Crystal; Symmetry; Case; Theory; Remark; Result
SnSbTe3; P21/m, no. 11; on the lattice of GeSbTe3; HSE12+SOC; doubtful; N(E) within ~0.2 eV of EF 0.340 states/eV per atom
TaSi2CGe2; Imm2, no. 44; -; r²SCAN; -; N(E) within ~0.2 eV of EF 0.311 states/eV per atom
HfRuCoZn; F-43m, no. 216; -; PBEsol+SOC; -; N(E) within ~0.2 eV of EF 1.006 states/eV per atom
BaZnInGa2; Imm2, no. 44; -; WC; -; N(E) within ~0.2 eV of EF 0.380 states/eV per atom
Mo2PdSi3; Amm2; on the lattice of Mo2GeSi3; HSE; -; N(E) within ~0.2 eV of EF 0.490 states/eV per atom
W3N2; R-3c, no. 167; -; r²SCAN; -; N(E) within ~0.2 eV of EF 0.453 states/eV per atom
BaLaZn2Sb2; P-3m1, no. 164; -; DFT-LDA; -; N(E) within ~0.2 eV of EF 0.602 states/eV per atom
Y2ZnGa; P4/mmm; -; MS2; -; "N(E) within ~0.2 eV of EF 0.640 states/eV per atom; average vF 3.651 10⁵ m/s"
AgAl4Si; R-3m, no. 166; -; GGA-PBEsol; -; "N(E) within ~0.2 eV of EF 0.287 states/eV per atom; Voigt–Reuss–Hill shear modulus 34.06 GPa; VRH Young's modulus 90.14 GPa; stiffness matrix element C11 137.4 GPa; stiffness matrix element C12 70.27 GPa; stiffness matrix element C13 53.34 GPa"
CaIrRh; Imma, no. 74; on the lattice of SrIrRh; r²SCAN; -; "N(E) within ~0.2 eV of EF 0.932 states/eV per atom; Drude ħω_p (rms average over x, y and z) 4.052 eV; orientationally averaged ρλ figure of merit 12.98 10⁻¹⁶ Ω m²"
HfV3P2; I4mm, no. 107; -; MS-B86bl; -; N(E) within ~0.2 eV of EF 0.711 states/eV per atom
V2CSn; P63/mmc; on the lattice of V2CGe; HSE; -; N(E) within ~0.2 eV of EF 0.436 states/eV per atom
Sn4CdSe5; I4, no. 79; on the lattice of Sn4GeSe5; GGA-PBEsol; -; N(E) within ~0.2 eV of EF 0.073 states/eV per atom
Mg3Hf2; R-3m, no. 166; -; r2SCAN+SOC; -; N(E) within ~0.2 eV of EF 0.501 states/eV per atom
nickel(II) telluride (NiTe); R-3m, no. 166; -; DFT-LDA; -; "N(E) within ~0.2 eV of EF 0.679 states/eV per atom; average vF 5.027 10⁵ m/s"
Ga2PN; P4/mmm; -; GGA-PBEsol; -; "N(E) within ~0.2 eV of EF 0.422 states/eV per atom; average vF 5.449 10⁵ m/s"
HfScInAl; I4/mmm, no. 139; -; r²SCAN; -; N(E) within ~0.2 eV of EF 0.873 states/eV per atom
Ag3Si; P63/mmc, no. 194; -; GGA-PBEsol; -; N(E) within ~0.2 eV of EF 0.276 states/eV per atom
La2NiAs2; I4/mmm, no. 139; -; GGA-PBEsol; -; "N(E) within ~0.2 eV of EF 0.333 states/eV per atom; stiffness matrix element C11 121.0 GPa; stiffness matrix element C12 67.38 GPa; stiffness matrix element C13 -0.63 GPa; stiffness matrix element C33 138.0 GPa; stiffness matrix element C44 -14.43 GPa"
SrPd2GeP; I4mm, no. 107; -; GGA-PBEsol; -; "N(E) within ~0.2 eV of EF 0.461 states/eV per atom; Voigt–Reuss–Hill shear modulus 45.55 GPa; VRH Young's modulus 119.0 GPa; stiffness matrix element C11 172.4 GPa; stiffness matrix element C12 46.52 GPa; stiffness matrix element C13 81.50 GPa"
Ti3B4; Immm; -; r²SCAN; -; N(E) within ~0.2 eV of EF 0.311 states/eV per atom
BaAuAl6; P4/mmm, no. 123; -; BLYP; -; N(E) within ~0.2 eV of EF 0.274 states/eV per atom
ordered W0.5Mo0.5Si; P4mm, no. 99; -; HSE; -; "N(E) within ~0.2 eV of EF 0.239 states/eV per atom; average vF 4.785 10⁵ m/s"
Mg4GaSn; P4/mmm; -; GGA-PBEsol; -; "N(E) within ~0.2 eV of EF 0.356 states/eV per atom; Voigt–Reuss–Hill shear modulus 27.35 GPa; VRH Young's modulus 67.80 GPa; stiffness matrix element C11 79.83 GPa; stiffness matrix element C12 20.48 GPa; stiffness matrix element C13 28.30 GPa"